Compound  Symmetry  System  Theory  Result
Mo5B6  Cmmm  +1% biaxial strain in the (010) plane  DFT-PBEsol  density of states within about 0.4 eV of the Fermi level 0.411 states/eV per atom; energy relative to the unstrained cell 3.716 meV/atom; mean in-plane stress, positive in tension 5.945 GPa
GeHfO4  Cmmm  -0.8% uniaxial strain parallel to [001]  HSE06@PBE  calculated band gap 3.2 eV